Calculated properties

Within r2SCAN+rVV10, the band of the O-H stretch of hydrogen-bonded OH bonded to Si (the lower in wavenumber of 2 such; one mode per cell) at the reacting site after the step O-H* + O-Hf(OH)3* → (O)2Hf(OH)2* + H2O (earlier: HfCl4 binds at O-H and loses Cl as HCl, then H2O replaces the grafted group's Cl with OH, releasing HCl (three times)) on amorphous SiO2 surface with 4.1 OH groups per nm² (1.5 nm² surface cell) (remark: such values missed their lab check in r2SCAN+rVV10; one small patch, and a learned potential made the glass; the product may have lower forms) is found to have a harmonic frequency of 3245 1/cm and a harmonic wavenumber ν̃ of the deuterated analogue (D instead of H) of 2370 1/cm.